DFT results

crystal; system; functional; remark; IR band intensity per simulation cell (electric field along the surface normal) [km/mol]
amorphous SiO2 with 4.1 OH per nm²; band of the symmetric Si-C stretch of CH3 bonded to Si (one mode per cell) at the reacting site before the step O-H* + O-SiMe2(NMe2)* → (O)2SiMe2* + HNMe2 (earlier: SiMe2(NMe2)2 binds at O-H and loses NMe2 as HNMe2), 1.5 nm² cell; PBEsol; "not checked against measurements; one small patch, and a learned potential made the glass; less sure, as it couples to atoms that were held"; 4.0